Al3Pd3Sc2 in P-4m2 (+0.75% biaxial strain in the (001) plane) was studied in PBE, where its electronic density of states near the Fermi level (within about 0.2 eV) equals 0.751 states/eV per atom.
Within PBEsol, CdZnTe2 in P3m1 (-0.8% biaxial strain in the (0001) plane) is found to have a theoretical VBM–CBM gap of 0.77 eV.
InGaAlP3 in Cm (-1% uniaxial strain along [010]) was studied in PBE+D3, where its theoretical smallest direct gap equals 1.679 eV.
Within r2SCAN, AsBaFHg in P4/nmm is found to have a formation enthalpy of -1.92 eV per atom.
H2Sr in Fm-3m was studied in HSEsol, where its theoretical VBM–CBM gap equals 1.46 eV.
CdGeMgO6Si in R3 (-3% biaxial strain in the (0001) plane) was studied in PBEsol, where its strain energy per atom equals 27.79 meV/atom and its average in-plane stress (tensile positive) equals -14.85 GPa.
Al4GaInN6 in P3m1 (+0.75% biaxial strain in the (0001) plane) was studied in PET-OMat-S (machine-learned potential), where its volume per atom equals 11.8 Å3/atom.
ScSe2Tl in R-3m (-1.2% uniaxial strain along [0001]) was studied in PET-OMat-S (machine-learned potential), where its volume per atom equals 26.4 Å3/atom.